Simulation summary

Compound  Space group  Functional  Remark  Result
W(100) [Im-3m] grown on tetragonal Mo2N(001), coincidence cell 4  -  r²SCAN+rVV10  -  work of separation W_sep 6.74 J/m2; closest atomic contact across the interface 2.06 angstrom; contact potential difference Φ(film) − Φ(substrate) 0.893 eV
Sb2Te3 monolayer/Mo(110) interface  -  r²SCAN+rVV10 with HSE06 band edges  the sheet didn't stay whole; this method failed a lab check: a barrier's change between two contacts, against spectra  n-type barrier height -0.343 eV; p-type barrier height 1.08 eV
cubic TiW(100) [bcc (100)] grown on tetragonal Ba3SiO5(001)  -  r²SCAN+rVV10  -  closest atomic contact across the interface 1.96 angstrom; dipole-induced potential shift at the interface 3.74 eV
tetragonal ZnF2(100) grown on orthorhombic CaSnO3(001)  -  r²SCAN+rVV10  -  work of separation W_sep 2.16 J/m2; closest atomic contact across the interface 1.88 angstrom; dipole-induced potential shift at the interface 1.45 eV
Ti(0001) deposited on fluorite-structured ThO2(111)  -  r²SCAN+rVV10  -  interfacial distance 1.24 angstrom
ScZr8Bi  Cmmm  r²SCAN+rVV10  -  density 7.05 g/cm3; cohesive energy 5.57 eV/atom; density of states at the Fermi level 0.844 per eV per atom
cubic CsPbCl3(100) covered by cubic RbF(100)  -  r²SCAN+rVV10 with HSE06 band edges  -  ΔE_v (film relative to the substrate) -4.00 eV; ΔE_c (film relative to the substrate) 2.19 eV
NiSi2 contact to SiGe(001)  -  r²SCAN with HSE06 band edges  -  n-type barrier height 0.791 eV; p-type barrier height 0.244 eV